Calculated properties

We ran WC on hcp iridium (20 GPa) (remark: doubtful) and found that its average electron speed at the Fermi level is 5.667 10⁵ m/s. When L11 NiCu (-0.8% axial strain in the [1-100] direction) is calculated with rev-vdW-DF2, the average electron speed at the Fermi level is 3.732 10⁵ m/s. When TaTiRu2 in P4/mmm (+1.5% shear strain between [110] and [001]) is calculated with r2SCAN, the average electron speed at the Fermi level is 3.496 10⁵ m/s, the E(ε) − E(0) is 1.019 meV per atom and the shearing stress is 1.443 GPa. When trigonal CdTiSb$_{2}$ in P3m1, #156 is calculated with PBE, the average electron speed at the Fermi level is 2.095 10⁵ m/s.